In<sub>Al</sub> (site 3 of 5) in ZnGa<sub>3</sub>Al<sub>12</sub> (P4/mmm, No. 123) (1/24 substitution) was studied in r2SCAN+SOC, where its near-Fermi-level density of states (DOS, window half-width ≈ 0.4 eV) equals 0.343 states/eV per atom.
The (110) surface of Heusler ScPd2Al (Fm-3m) (4.5 Å film) was studied in vdW-DF-cx, where its work function φ equals 3.41 eV.
Within evGW0@PBEsol, Rb<sub>2</sub>Pt<sub>3</sub>S<sub>4</sub> (Fmmm, No. 69) is found to have a calculated widest band gap in the vicinity of the Fermi level of 2.279 eV and a calculated HOMO-LUMO energy gap ΔE<sub>HL</sub> of 2.279 eV.
Within r2SCAN+SOC, a neutral Pt vacancy in Pt4Ag5 (I4/mmm) (27-atom cell, Ag-rich) (remark: doubtful: it includes the strain energy of another functional's geometry) is found to have an E<sub>f</sub> of 0.88 eV.
Within LDA, ZnMoO4 (P2/c) is found to have a calculated E<sub>g</sub> of 2.10 eV. Experiment gives it a band gap of 3.22 eV (wolframite).
RhPdBi<sub>4</sub> (P4/mmm, No. 123) was studied in HSE06, where its near-Fermi-level density of states (DOS, window half-width ≈ 0.2 eV) equals 0.376 states/eV per atom.
V<sub>3</sub>Mo (Immm, No. 71) was studied in HSE06 (remark: doubtful: it includes the strain energy of another functional's geometry), where its E<sub>f</sub> equals -0.08 eV per atom.
Within PBEsol, a neutral Sc-on-Mg antisite in MgScPt (Pnma) (24-atom cell) is found to have a near-Fermi-level density of states (DOS, window half-width ≈ 0.4 eV) of 0.723 states/eV per atom.
SrCaSi (F-43m, No. 216) was studied in HSE03, where its calculated widest band gap in the vicinity of the Fermi level equals 0.719 eV and its calculated HOMO-LUMO energy gap ΔE<sub>HL</sub> equals 0.719 eV.
Within PBEsol, a neutral Li interstitial in Li2HgHF6 (C2/m) (30-atom cell) is found to have a near-Fermi-level density of states (DOS, window half-width ≈ 0.4 eV) of 0.207 states/eV per atom.
Zn substituting for Al in Sc6Al2CO (Fm-3m) (1 in 8) was studied in r2SCAN, where its near-Fermi-level density of states (DOS, window half-width ≈ 0.4 eV) equals 0.427 states/eV per atom.
Ga<sub>B</sub> in chalcopyrite CuBS<sub>2</sub> (1/10 substitution) was studied in HSE06 (remark: doubtful: it includes the strain energy of another functional's geometry), where its substitution energy equals -0.59 eV.
the AgBSe<sub>2</sub> (110) surface (I-42d, No. 122) (8.0 Å slab) was studied in TM (remark: doubtful: it includes the strain energy of another functional's geometry), where its specific surface energy equals 0.25 J/m^2.
Within r2SCAN, a (010) film of TlF (about 9 Å thick, with K for the outermost Tl) is found to have an ionization potential (IP) of 5.04 eV.
Within MACE-MPA-0 (machine-learned potential), SrRuIrSi<sub>2</sub> (I-4m2, No. 119) is found to have an E<sub>f</sub> of -0.81 eV per atom.
Within r2SCAN, neutral H<sub>i</sub> in Ca<sub>2</sub>RhN<sub>2</sub> (I4/mmm, No. 139) (relative to the pure elements, supercell of 25 atoms) is found to have an E<sub>f</sub> of -0.32 eV.
Within BEEF-vdW, Ti<sub>Au</sub> in bcc Au (1/32 substitution) is found to have a near-Fermi-level density of states (DOS, window half-width ≈ 0.4 eV) of 0.317 states/eV per atom.
Within HSE12, neutral Sc<sub>Br</sub> in a sheet of ScOBr (24 atoms per supercell) is found to have a calculated widest band gap in the vicinity of the Fermi level of 2.817 eV, a calculated HOMO-LUMO energy gap ΔE<sub>HL</sub> of 0.523 eV, a net μ<sub>spin</sub> per cell of 2 Bohr magnetons and a largest single-site spin moment (m<sub>max</sub>) of 0.798 Bohr magnetons.
Neutral In<sub>Sc</sub> in Sc<sub>2</sub>Ru<sub>3</sub>In (Cmmm, No. 65) (relative to the pure elements, supercell of 24 atoms) was studied in PBEsol, where its E<sub>f</sub> equals 1.14 eV.
Rb<sub>2</sub>YScSe<sub>4</sub> (P2/m, No. 10) was studied in r2SCAN+D3(BJ)-ATM, where its calculated widest band gap in the vicinity of the Fermi level equals 1.946 eV and its calculated HOMO-LUMO energy gap ΔE<sub>HL</sub> equals 1.946 eV.
Within HSE06, neutral Zr<sub>Ti</sub> (site 1 of 3) in ZrTi<sub>3</sub>NbN<sub>5</sub> (R3m, No. 160) (relative to the pure elements, supercell of 40 atoms) (remark: doubtful: it includes the strain energy of another functional's geometry) is found to have an E<sub>f</sub> of -0.14 eV.
TiIn2 (Cmmm) was studied in r2SCAN+SOC, where its near-Fermi-level density of states (DOS, window half-width ≈ 0.2 eV) equals 0.466 states/eV per atom.
Within HSE06, the RhAl<sub>8</sub> (100) surface (I4/mmm, No. 139) (4.2 Å slab) (remark: doubtful) is found to have a near-Fermi-level density of states (DOS, window half-width ≈ 0.2 eV) of 0.371 states/eV per atom.
Within HSE12s, V<sub>2</sub>RhGa (I4/mmm, No. 139) is found to have a near-Fermi-level density of states (DOS, window half-width ≈ 0.4 eV) of 0.409 states/eV per atom.